DFT results

With r2SCAN+rVV10, we obtain for BaSrRu2Si2 (space group #99) a compression modulus of 27 GPa.
Calculations on VPd3Au2 (space group Cmmm) with DFT-r2SCAN yield a compression modulus of 168 GPa.
Calculations on Cs2GaP3O10 (space group #14) with DFT-r2SCAN yield an average Bader volume of Cs of 37.4 Å³, an average Bader volume of Ga of 6.8 Å³, an average Bader volume of P of 2.9 Å³ and an average Bader volume of O of 16.6 Å³.
With DFT-r2SCAN, we obtain for W2MnFe3 (space group #194) an imaginary part of the interband dielectric function at 3 eV of 22 and an imaginary part of the interband dielectric function at 5 eV of 13.
With r2SCAN+rVV10, we obtain for In3PaBr7 (space group #8) an electron occupation of the 4p subshell per bromine atom of 5.3 and a VBM-referenced center of mass of the occupied Br 4p partial DOS of -3.37 eV.
With r2SCAN+rVV10, we obtain for BaMgAgBi2 (space group #119) a plasma energy of 3.34 eV, a vF,rms of 5.79 ×10⁵ m/s, a ρ·λ of 27.3 ×10⁻¹⁶ Ω m², an ωp,min of 2.83 eV, a ħω_p (max) of 4.18 eV and a ρ0λ along the best axis of 19.6 ×10⁻¹⁶ Ω m².
Calculations on Ba4TaP4 (space group P42/nmc) with r2SCAN+rVV10 yield a shear modulus μ of 17.5 GPa, a Young's modulus of elasticity of 46.4 GPa, a Poisson's ratio of 0.32, a calculated density of 4.92 g/cc, an incompressibility K of 43.9 GPa and an elastic anisotropy (universal index) of 1.3.
Calculations on Mg3PtAg2 (space group P4/mmm) with DFT-r2SCAN yield a Pt-5d N(EF) per eV per Pt atom of 0.28 and an Ag-4d N(EF) per eV per Ag atom of 0.027.